rev-vdW-DF2 run on 1T-platinum disulfide, -2.4% biaxial strain in the (0001) plane finished: minimum optical phonon frequency ω_min at the Γ point (imaginary modes negative) = 293.8 1/cm
DFT-PBEsol run on tetragonal PbCsBr2I in P4/mmm finished: minimum optical phonon frequency ω_min at the Γ point (imaginary modes negative) = -29.59 1/cm
DFT-PBEsol run on CsRbAgInF6 in F-43m finished: minimum optical phonon frequency ω_min at the Γ point (imaginary modes negative) = -85.30 1/cm
PET-MAD-S 1.6 (machine-learned potential) run on TiTaPtZn in P4mm finished: minimum optical phonon frequency ω_min at the Γ point (imaginary modes negative) = 78.49 1/cm